Crystal, Symmetry, System, Method, Remark, Result, lab value
indium(I) oxide (In2O), Pn-3m, -, GGA-PBEsol, -, lowest zone-centre optic mode frequency (negative when imaginary) -86.79 1/cm, -
VNbO5, Pm, "+1.6% biaxial strain in the (001) plane, other dimensions held", GGA-PBE, doubtful, effective mass of electrons 0.76 m0, -
PbMgLi2, P63/mmc, -1.2% (10-10) biaxial strain, revPBE+D3(BJ), -, calculated E_g 0.0 eV, -
BST50 (BaSrTi2O6), Amm2, -, GGA-PBE, -, calculated E_g 2.0 eV, "Ba0.5Sr0.5TiO3 (alloy, Pm-3m): optical gap = 3.05 eV (film, spin-coated at 5500 rpm on Si, annealed at 850 C, Tauc plot from reflectance)"